Computed values

At the SevenNet-l3i5 (machine-learned potential) level, MnW3 (space group Cmmm) (remark: doubtful: it relaxed to a cell whose proportions differ from the given one's by over 8%) shows a formation energy of 0.08 eV per atom. At the DFT-PBEsol level, B5PAs3Sb (space group R3m) shows a hole effective mass (harmonic mean over directions) of 0.291 m0, a G_Hill of 120.3 GPa, a modulus of elasticity (Hill average) of 278.4 GPa, an elastic stiffness constant C11 of 305.4 GPa and an elastic stiffness constant C12 of 54.97 GPa. According to DFT-PBEsol, ZnCdMgS3 (space group Cm) has a m_e* of 0.19 m0. At the DFT-PBEsol level, BaSrAlNbO6 (space group F-43m) shows a Θ_D (elastic) of 609.6 K.